Relaxed structures from a DFT study of Al(N(CH3)2) adsorbed on Al/Cu-terminated η2-CuAl(001) (axes b < c < a)

They can include metastable forms and reference structures, such as a clean host or a free molecule. Learned potentials proposed many of the starting structures, and made any amorphous part.

A slab (Al61C2Cu55H6N), relaxed in rev-vdW-DF2 with the first 80 atoms held:
125
Lattice="11.861 0 0 -5.7262 10.3872 0 0 0 27.5" pbc="T T F"
Al 3.222 1.439 6
Cu 5.719 1.651 6.026
Al -0.295 3.516 6
Cu 2.202 3.728 6.026
Al 8.048 5.594 6
Cu -1.315 5.806 6.026
Al 4.531 7.671 6
Cu 7.028 7.883 6.026
Al 1.013 9.749 6
Cu 3.511 9.961 6.026
Al 8.217 1.863 6.053
Al 4.699 3.94 6.053
Al 1.182 6.018 6.053
Al -2.335 8.095 6.053
Al 6.008 10.173 6.053
Cu 1.074 1.818 7.314
Cu 9.417 3.895 7.314
Cu 5.9 5.973 7.314
Cu 2.382 8.05 7.314
Cu -1.135 10.128 7.314
Cu 10.333 1.429 7.399
Cu 6.815 3.507 7.399
Cu 3.298 5.584 7.399
Cu -0.219 7.662 7.399
Cu -3.737 9.739 7.399
Al 5.745 1.694 8.638
Al 2.228 3.772 8.638
Al -1.29 5.849 8.638
Al 7.054 7.926 8.638
Al 3.536 10.004 8.638
Al 2.954 0.985 8.86
Al -0.563 3.063 8.86
Al 7.78 5.14 8.86
Al 4.263 7.217 8.86
Al 0.745 9.295 8.86
Al 0.163 0.276 9.083
Al 8.507 2.353 9.083
Al 4.989 4.431 9.083
Al 1.472 6.508 9.083
Al -2.046 8.586 9.083
Cu 7.436 0.541 10.321
Cu 3.919 2.618 10.321
Cu 0.401 4.696 10.321
Cu -3.116 6.773 10.321
Cu 5.227 8.851 10.321
Cu 4.834 0.152 10.406
Cu 1.317 2.229 10.406
Cu -2.201 4.307 10.406
Cu 6.143 6.384 10.406
Cu 2.625 8.462 10.406
Al 9.552 0.107 11.668
Cu 0.189 0.319 11.694
Al 2.686 0.531 11.72
Al 6.035 2.185 11.668
Cu 8.532 2.397 11.694
Al -0.832 2.608 11.72
Al 2.517 4.262 11.668
Cu 5.015 4.474 11.694
Al 7.512 4.686 11.72
Al -1 6.34 11.668
Cu 1.497 6.551 11.694
Al 3.995 6.763 11.72
Al -4.518 8.417 11.668
Cu -2.02 8.629 11.694
Al 0.477 8.841 11.72
Cu 7.404 0.486 12.982
Cu 3.886 2.564 12.982
Cu 0.369 4.641 12.982
Cu -3.148 6.718 12.982
Cu 5.195 8.796 12.982
Cu 4.802 0.097 13.067
Cu 1.284 2.175 13.067
Cu -2.233 4.252 13.067
Cu 6.111 6.33 13.067
Cu 2.593 8.407 13.067
Al 0.214 0.362 14.305
Al 8.557 2.44 14.305
Al 5.04 4.517 14.305
Al 1.523 6.595 14.305
Al -1.995 8.672 14.305
Al -1.245 5.914 14.529
Al 7.092 7.99 14.531
Al 3.57 10.076 14.523
Al 5.789 1.742 14.56
Al 2.245 3.792 14.604
Al 2.97 1.025 14.725
Al -0.568 3.121 14.737
Al 7.798 5.189 14.748
Al 4.298 7.265 14.737
Al 0.797 9.321 14.738
Cu 3.254 5.448 16.026
Cu 10.243 1.292 16.052
Cu 4.195 3.028 16.115
Cu 6.704 3.391 16.083
Cu -0.295 7.518 16.066
Cu -3.821 9.607 16.071
Cu 7.677 0.998 16.2
Cu 0.686 5.124 16.198
Cu -2.847 7.232 16.176
Cu 5.488 9.3 16.169
Al 0.59 1.025 17.1
Al 8.917 3.085 17.088
Al 1.908 7.19 17.128
Al -1.593 9.356 17.088
Cu 3.045 1.179 17.218
Cu -0.496 3.22 17.242
Cu 7.88 5.313 17.233
Cu 4.353 7.386 17.226
Cu 0.856 9.426 17.235
Al -1.51 5.474 17.304
Al 6.805 7.515 17.276
Al 3.305 9.625 17.3
Al 5.377 5.119 17.444
Al 5.583 1.302 17.517
Al 1.949 3.429 17.532
Al 4.191 3.349 18.844
N 5.435 1.904 19.416
H 7.099 3.226 19.433
H 3.9 0.504 19.875
C 6.679 2.408 20.036
H 7.427 1.597 20.109
C 4.843 0.875 20.302
H 5.532 0.021 20.425
H 6.48 2.794 21.051
H 4.634 1.304 21.298

A slab (Al61C2Cu55H6N), relaxed in rev-vdW-DF2 with the first 80 atoms held:
125
Lattice="11.861 0 0 -5.7262 10.3872 0 0 0 27.5" pbc="T T F"
Al 3.222 1.439 6
Cu 5.719 1.651 6.026
Al -0.295 3.516 6
Cu 2.202 3.728 6.026
Al 8.048 5.594 6
Cu -1.315 5.806 6.026
Al 4.531 7.671 6
Cu 7.028 7.883 6.026
Al 1.013 9.749 6
Cu 3.511 9.961 6.026
Al 8.217 1.863 6.053
Al 4.699 3.94 6.053
Al 1.182 6.018 6.053
Al -2.335 8.095 6.053
Al 6.008 10.173 6.053
Cu 1.074 1.818 7.314
Cu 9.417 3.895 7.314
Cu 5.9 5.973 7.314
Cu 2.382 8.05 7.314
Cu -1.135 10.128 7.314
Cu 10.333 1.429 7.399
Cu 6.815 3.507 7.399
Cu 3.298 5.584 7.399
Cu -0.219 7.662 7.399
Cu -3.737 9.739 7.399
Al 5.745 1.694 8.638
Al 2.228 3.772 8.638
Al -1.29 5.849 8.638
Al 7.054 7.926 8.638
Al 3.536 10.004 8.638
Al 2.954 0.985 8.86
Al -0.563 3.063 8.86
Al 7.78 5.14 8.86
Al 4.263 7.217 8.86
Al 0.745 9.295 8.86
Al 0.163 0.276 9.083
Al 8.507 2.353 9.083
Al 4.989 4.431 9.083
Al 1.472 6.508 9.083
Al -2.046 8.586 9.083
Cu 7.436 0.541 10.321
Cu 3.919 2.618 10.321
Cu 0.401 4.696 10.321
Cu -3.116 6.773 10.321
Cu 5.227 8.851 10.321
Cu 4.834 0.152 10.406
Cu 1.317 2.229 10.406
Cu -2.201 4.307 10.406
Cu 6.143 6.384 10.406
Cu 2.625 8.462 10.406
Al 9.552 0.107 11.668
Cu 0.189 0.319 11.694
Al 2.686 0.531 11.72
Al 6.035 2.185 11.668
Cu 8.532 2.397 11.694
Al -0.832 2.608 11.72
Al 2.517 4.262 11.668
Cu 5.015 4.474 11.694
Al 7.512 4.686 11.72
Al -1 6.34 11.668
Cu 1.497 6.551 11.694
Al 3.995 6.763 11.72
Al -4.518 8.417 11.668
Cu -2.02 8.629 11.694
Al 0.477 8.841 11.72
Cu 7.404 0.486 12.982
Cu 3.886 2.564 12.982
Cu 0.369 4.641 12.982
Cu -3.148 6.718 12.982
Cu 5.195 8.796 12.982
Cu 4.802 0.097 13.067
Cu 1.284 2.175 13.067
Cu -2.233 4.252 13.067
Cu 6.111 6.33 13.067
Cu 2.593 8.407 13.067
Al 0.214 0.362 14.305
Al 8.557 2.44 14.305
Al 5.04 4.517 14.305
Al 1.523 6.595 14.305
Al -1.995 8.672 14.305
Al 2.268 3.835 14.52
Al -1.255 5.908 14.533
Al 7.09 7.992 14.52
Al 5.761 1.749 14.573
Al 3.577 10.044 14.572
Al 2.95 1.04 14.733
Al -0.542 3.103 14.737
Al 7.805 5.178 14.738
Al 4.313 7.24 14.733
Al 0.776 9.347 14.775
Cu 7.686 0.962 16.097
Cu 10.211 1.323 16.091
Cu 6.783 3.348 16.093
Cu 3.223 5.433 16.051
Cu -0.307 7.512 16.08
Cu -3.832 9.6 16.051
Cu 4.179 3.054 16.169
Cu 0.661 5.135 16.163
Cu -2.856 7.212 16.163
Cu 5.484 9.288 16.17
Al 0.565 0.996 17.099
Al 5.426 5.128 17.101
Al 1.919 7.221 17.117
Al -1.636 9.321 17.117
Cu 3.015 1.139 17.233
Cu -0.468 3.222 17.222
Cu 7.875 5.298 17.224
Cu 4.37 7.344 17.233
Al 2.001 3.389 17.3
Al -1.544 5.417 17.276
Al 6.829 7.541 17.299
Cu 0.82 9.421 17.276
Al 5.456 1.372 17.461
Al 8.894 3.003 17.486
Al 3.393 9.594 17.458
Al 7.568 0.763 18.804
N 8.531 2.378 19.366
H 10.395 1.377 19.594
H 6.764 3.54 19.604
C 9.764 2.091 20.14
C 7.697 3.326 20.145
H -1.52 3.018 20.303
H 8.237 4.276 20.302
H 9.509 1.658 21.123
H 7.444 2.896 21.13
